{"compound": "Sn₂Nb₃Hf", "space_group": "Amm2", "method": "optB86b-vdW", "density of states within about 0.2 eV of the Fermi level [states/eV per atom]": 0.695}
{"compound": "CdPt₂CaSr", "space_group": "Imm2", "method": "r2SCAN", "density of states within about 0.2 eV of the Fermi level [states/eV per atom]": 0.412}
{"compound": "AlTaC₂", "space_group": "P4/mmm", "system": "constrained to the HfAlC₂ lattice", "method": "PBEsol", "density of states within about 0.2 eV of the Fermi level [states/eV per atom]": 0.258, "mean Fermi velocity [10⁵ m/s]": 4.831}
{"compound": "HfGeP", "space_group": "P4/nmm", "method": "revTPSS", "density of states within about 0.2 eV of the Fermi level [states/eV per atom]": 0.317}
{"compound": "CrB-type vanadium monoboride", "system": "uniaxial strain ∥ [010]: -2.4%, transverse dimensions constant", "method": "PBEsol", "density of states within about 0.2 eV of the Fermi level [states/eV per atom]": 0.287, "mean Fermi velocity [10⁵ m/s]": 4.018, "energy relative to the unstrained cell [meV/atom]": 11.54, "uniaxial stress, positive in tension [GPa]": -17.93}
{"compound": "MnRh2Ga", "space_group": "Fm-3m", "system": "-0.75% uniaxial strain along [001]", "method": "BEEF-vdW", "density of states within about 0.2 eV of the Fermi level [states/eV per atom]": 0.693, "mean Fermi velocity [10⁵ m/s]": 2.336, "spin polarisation near the Fermi level [%]": 74.65, "largest spin moment on one atom [μB]": 3.552, "energy relative to the unstrained cell [meV/atom]": 0.420, "uniaxial stress, positive in tension [GPa]": -1.229}
{"compound": "TiV₂S₅Te", "space_group": "P3m1", "method": "HSE06+D3(BJ)", "density of states within about 0.2 eV of the Fermi level [states/eV per atom]": 0.153, "spin polarisation near the Fermi level [%]": 14.14, "largest spin moment on one atom [μB]": 1.184}
{"compound": "NiNa₂O₂", "space_group": "R3̄m", "system": "constrained to the Ag₂NiO₂ lattice", "method": "r2SCAN", "density of states within about 0.2 eV of the Fermi level [states/eV per atom]": 0.406, "spin polarisation near the Fermi level [%]": 79.83, "largest spin moment on one atom [μB]": 1.203}
{"compound": "ZnCu₃Sc₂Mg₂", "space_group": "P4̄m2", "system": "constrained to the Mg₂Sc₂Au₃Zn lattice", "method": "r2SCAN", "density of states within about 0.2 eV of the Fermi level [states/eV per atom]": 0.640}
{"compound": "Pb3GeSn2", "space_group": "P3m1", "method": "HSE03", "density of states within about 0.2 eV of the Fermi level [states/eV per atom]": 0.158}
{"compound": "Ta₂Zr₂C₃Si", "space_group": "Imm2", "method": "HSE06", "density of states within about 0.2 eV of the Fermi level [states/eV per atom]": 0.233}
{"compound": "MgZr2Au", "space_group": "P4mm", "method": "MS-B86bl", "density of states within about 0.2 eV of the Fermi level [states/eV per atom]": 0.449, "mean Fermi velocity [10⁵ m/s]": 4.563}
{"compound": "Al₂PtTi", "space_group": "Fm3̄m", "method": "r2SCAN", "density of states within about 0.2 eV of the Fermi level [states/eV per atom]": 0.453, "mean Fermi velocity [10⁵ m/s]": 4.317, "spin polarisation near the Fermi level [%]": 81.20}
{"compound": "orthorhombic Cu2GeSe3", "space_group": "Imm2", "method": "optB88-vdW", "density of states within about 0.2 eV of the Fermi level [states/eV per atom]": 0.151}
{"compound": "ordered Ge₀.₇₅Si₀.₂₅C", "space_group": "Pm", "method": "GFN1-xTB (tight binding)", "remark": "doubtful: it relaxed to a cell whose proportions differ from the given one's by over 8%", "density of states within about 0.2 eV of the Fermi level [states/eV per atom]": 0.227}
{"compound": "C49 zirconium disilicide", "system": "uniaxial strain ∥ [100]: +3%, transverse dimensions constant", "method": "WC", "density of states within about 0.2 eV of the Fermi level [states/eV per atom]": 0.290}